First-principles data

Pt4LaSr [#216]
functional: r2SCAN meta-GGA
plasma frequency: 4.39 eV
v_F,rms: 4.45 ×10⁵ m/s
ρ_0λ product: 12.2 ×10⁻¹⁶ Ω m²

AuSc2YO [#123]
functional: r2SCAN meta-GGA
plasma frequency: 2.65 eV
v_F,rms: 2.51 ×10⁵ m/s
ρ_0λ product: 19.5 ×10⁻¹⁶ Ω m²
ħω_p,min: 2.59 eV
maximum Drude plasma frequency: 2.77 eV
best-axis ρλ: 18.8 ×10⁻¹⁶ Ω m²

In2RhLa [#63]
functional: r2SCAN meta-GGA
plasma frequency: 3.76 eV
v_F,rms: 5.51 ×10⁵ m/s
ρ_0λ product: 20.0 ×10⁻¹⁶ Ω m²
ħω_p,min: 3.60 eV
maximum Drude plasma frequency: 4.00 eV
best-axis ρλ: 17.3 ×10⁻¹⁶ Ω m²

Au2MgSrGe2 [#164]
functional: r2SCAN meta-GGA
plasma frequency: 4.53 eV
v_F,rms: 6.94 ×10⁵ m/s
ρ_0λ product: 17.2 ×10⁻¹⁶ Ω m²
ħω_p,min: 4.08 eV
maximum Drude plasma frequency: 4.74 eV
best-axis ρλ: 16.2 ×10⁻¹⁶ Ω m²

ordered LaPt2Ga0.5Al0.5 [#164]
functional: r2SCAN meta-GGA
plasma frequency: 4.72 eV
v_F,rms: 6.26 ×10⁵ m/s
ρ_0λ product: 15.0 ×10⁻¹⁶ Ω m²
ħω_p,min: 4.00 eV
maximum Drude plasma frequency: 5.04 eV
best-axis ρλ: 13.4 ×10⁻¹⁶ Ω m²

Ir6VTi [#123]
functional: r2SCAN meta-GGA
plasma frequency: 4.71 eV
v_F,rms: 5.16 ×10⁵ m/s
ρ_0λ product: 12.3 ×10⁻¹⁶ Ω m²
ħω_p,min: 4.69 eV
maximum Drude plasma frequency: 4.72 eV
best-axis ρλ: 12.2 ×10⁻¹⁶ Ω m²

Sn5In6 [#12]
functional: r2SCAN meta-GGA
plasma frequency: 6.00 eV
v_F,rms: 9.04 ×10⁵ m/s
ρ_0λ product: 13.4 ×10⁻¹⁶ Ω m²
ħω_p,min: 5.21 eV
maximum Drude plasma frequency: 6.44 eV
best-axis ρλ: 12.1 ×10⁻¹⁶ Ω m²

SnCuCe [#186]
functional: r2SCAN meta-GGA
plasma frequency: 0.58 eV
v_F,rms: 2.63 ×10⁵ m/s
ρ_0λ product: 443 ×10⁻¹⁶ Ω m²
ħω_p,min: 0.39 eV
maximum Drude plasma frequency: 0.65 eV
best-axis ρλ: 376 ×10⁻¹⁶ Ω m²

ordered Mg0.5Zn0.5Zr [#99]
functional: r2SCAN meta-GGA
plasma frequency: 3.73 eV
v_F,rms: 3.98 ×10⁵ m/s
ρ_0λ product: 15.3 ×10⁻¹⁶ Ω m²
ħω_p,min: 2.44 eV
maximum Drude plasma frequency: 4.22 eV
best-axis ρλ: 12.0 ×10⁻¹⁶ Ω m²

AgLa5Te4 [#71]
functional: r2SCAN+rVV10
plasma frequency: 2.20 eV
v_F,rms: 3.14 ×10⁵ m/s
ρ_0λ product: 35.1 ×10⁻¹⁶ Ω m²
ħω_p,min: 1.48 eV
maximum Drude plasma frequency: 2.71 eV
best-axis ρλ: 23.9 ×10⁻¹⁶ Ω m²

RhRuLa2B2N2 [#115]
functional: r2SCAN meta-GGA
plasma frequency: 4.09 eV
v_F,rms: 5.40 ×10⁵ m/s
ρ_0λ product: 16.7 ×10⁻¹⁶ Ω m²
ħω_p,min: 2.36 eV
maximum Drude plasma frequency: 4.73 eV
best-axis ρλ: 12.5 ×10⁻¹⁶ Ω m²

Zr2AsPS2 [#44]
functional: r2SCAN meta-GGA
plasma frequency: 1.59 eV
v_F,rms: 3.24 ×10⁵ m/s
ρ_0λ product: 70.7 ×10⁻¹⁶ Ω m²
ħω_p,min: 0.76 eV
maximum Drude plasma frequency: 2.50 eV
best-axis ρλ: 30.6 ×10⁻¹⁶ Ω m²

Ca5MgZn6 [Immm]
functional: r2SCAN meta-GGA
plasma frequency: 4.77 eV
v_F,rms: 5.74 ×10⁵ m/s
ρ_0λ product: 13.4 ×10⁻¹⁶ Ω m²
ħω_p,min: 4.21 eV
maximum Drude plasma frequency: 5.34 eV
best-axis ρλ: 10.6 ×10⁻¹⁶ Ω m²

In3PtRh2Y3 [#189]
functional: r2SCAN meta-GGA
plasma frequency: 3.62 eV
v_F,rms: 4.41 ×10⁵ m/s
ρ_0λ product: 17.9 ×10⁻¹⁶ Ω m²
ħω_p,min: 2.80 eV
maximum Drude plasma frequency: 4.87 eV
best-axis ρλ: 11.1 ×10⁻¹⁶ Ω m²

hexagonal FeMnGe
functional: r2SCAN meta-GGA
plasma frequency: 5.19 eV
v_F,rms: 5.35 ×10⁵ m/s
ρ_0λ product: 11.2 ×10⁻¹⁶ Ω m²
ħω_p,min: 4.98 eV
maximum Drude plasma frequency: 5.30 eV
best-axis ρλ: 10.6 ×10⁻¹⁶ Ω m²

Al5Ni3Sc2 [#36]
functional: r2SCAN meta-GGA
plasma frequency: 3.58 eV
v_F,rms: 4.12 ×10⁵ m/s
ρ_0λ product: 16.4 ×10⁻¹⁶ Ω m²
ħω_p,min: 1.90 eV
maximum Drude plasma frequency: 5.02 eV
best-axis ρλ: 8.49 ×10⁻¹⁶ Ω m²

Zn6Mg6La [#71]
functional: r2SCAN meta-GGA
plasma frequency: 4.76 eV
v_F,rms: 7.97 ×10⁵ m/s
ρ_0λ product: 18.7 ×10⁻¹⁶ Ω m²
ħω_p,min: 3.74 eV
maximum Drude plasma frequency: 5.95 eV
best-axis ρλ: 12.7 ×10⁻¹⁶ Ω m²

IrRhLaSi2 [#119]
functional: r2SCAN meta-GGA
plasma frequency: 4.04 eV
v_F,rms: 5.53 ×10⁵ m/s
ρ_0λ product: 18.1 ×10⁻¹⁶ Ω m²
ħω_p,min: 3.27 eV
maximum Drude plasma frequency: 5.25 eV
best-axis ρλ: 11.3 ×10⁻¹⁶ Ω m²

Hf6N [P-31m]
functional: r2SCAN meta-GGA
plasma frequency: 2.41 eV
v_F,rms: 2.59 ×10⁵ m/s
ρ_0λ product: 23.6 ×10⁻¹⁶ Ω m²
ħω_p,min: 2.11 eV
maximum Drude plasma frequency: 2.91 eV
best-axis ρλ: 16.3 ×10⁻¹⁶ Ω m²

Fe5Zr [#191]
functional: r2SCAN meta-GGA
plasma frequency: 4.45 eV
v_F,rms: 4.63 ×10⁵ m/s
ρ_0λ product: 12.6 ×10⁻¹⁶ Ω m²
ħω_p,min: 4.20 eV
maximum Drude plasma frequency: 4.91 eV
best-axis ρλ: 10.0 ×10⁻¹⁶ Ω m²

Al2Pt6Ni [#69]
functional: r2SCAN meta-GGA
plasma frequency: 4.91 eV
v_F,rms: 4.92 ×10⁵ m/s
ρ_0λ product: 11.2 ×10⁻¹⁶ Ω m²
ħω_p,min: 2.95 eV
maximum Drude plasma frequency: 5.79 eV
best-axis ρλ: 8.27 ×10⁻¹⁶ Ω m²

AuPdCa2As2 [#187]
functional: r2SCAN meta-GGA
plasma frequency: 3.88 eV
v_F,rms: 7.72 ×10⁵ m/s
ρ_0λ product: 26.7 ×10⁻¹⁶ Ω m²
ħω_p,min: 0.44 eV
maximum Drude plasma frequency: 4.74 eV
best-axis ρλ: 18.1 ×10⁻¹⁶ Ω m²

ZnAuAg6 [#38]
functional: r2SCAN meta-GGA
plasma frequency: 7.86 eV
v_F,rms: 12.3 ×10⁵ m/s
ρ_0λ product: 10.2 ×10⁻¹⁶ Ω m²
ħω_p,min: 7.58 eV
maximum Drude plasma frequency: 8.36 eV
best-axis ρλ: 9.35 ×10⁻¹⁶ Ω m²

Ir3Mn [#65]
functional: r2SCAN meta-GGA
plasma frequency: 4.99 eV
v_F,rms: 3.90 ×10⁵ m/s
ρ_0λ product: 9.04 ×10⁻¹⁶ Ω m²
ħω_p,min: 4.73 eV
maximum Drude plasma frequency: 5.41 eV
best-axis ρλ: 8.52 ×10⁻¹⁶ Ω m²